Calculated properties

[DFT-HSE06] Ru3AgNi2Pt2 (#1) (remark: doubtful: it includes the strain energy of another functional's geometry): energy per atom referenced to the I4mm atomic arrangement = -59.72 meV atom⁻¹